Computed values

[hybrid DFT (HSE06)] Zn2LaBiO6 in R-3 (remark: doubtful): hole mass (harmonic mean over directions) = 1.516 m_e
[TPSS] CsCl-type CsBr in Pm-3m, biaxial ε∥ = -2.4%, (110) plane (remark: doubtful): hole mass (harmonic mean over directions) = 1.274 m_e
[r2SCAN+D3(BJ)] thortveitite-type In2Ge2O7 (remark: doubtful): hole mass (harmonic mean over directions) = 1.409 m_e
[DFT-PBEsol] BaSr2Mg3O6 in C2: hole mass (harmonic mean over directions) = 2.845 m_e
[DFT-PBEsol] CaBi2TiO6 in R3 (remark: doubtful): hole mass (harmonic mean over directions) = 2.207 m_e
[DFT (r2SCAN)] HfS3 in Cmcm: hole mass (harmonic mean over directions) = 0.923 m_e
[DFT (r2SCAN)] Ca2OS in Pmmn: hole mass (harmonic mean over directions) = 0.573 m_e
[r2SCAN+D3(BJ)] H4Hg2As2BrCl in Pmm2 (remark: doubtful): hole mass (harmonic mean over directions) = 0.761 m_e
[rev-vdW-DF2] AlOBr in Pmmn (remark: doubtful): hole mass (harmonic mean over directions) = 1.080 m_e
[DFT (r2SCAN)] SrCuSCl in P4/nmm: hole mass (harmonic mean over directions) = 1.802 m_e
[DFT (r2SCAN)] beta-quartz-type AlPO4, biaxial ε∥ = -2%, (0001) plane (remark: doubtful): hole mass (harmonic mean over directions) = 2.516 m_e
[DFT (r2SCAN)] Ga4Al3As7 in R3, at 4 GPa: hole mass (harmonic mean over directions) = 0.206 m_e
[mTASK] Mg2CdHgSe4 in I-42m: hole mass (harmonic mean over directions) = 0.479 m_e
[DFT (r2SCAN)] Mg3Al2P4 in C2/c: hole mass (harmonic mean over directions) = 0.455 m_e, shear modulus (Hill average) = 30.71 GPa, Young's modulus (Hill average) = 77.82 GPa, Poisson's ratio (Hill average) = 0.267, longitudinal speed of sound in a polycrystal = 6.432 km/s
[DFT-PBEsol] Rb8AgAuBr6 in Immm, on the lattice of Cs8AgAuBr6: hole mass (harmonic mean over directions) = 2.992 m_e
[r2SCAN-L] Ag3Cd2PO6 in C2/m (remark: doubtful): hole mass (harmonic mean over directions) = 1.669 m_e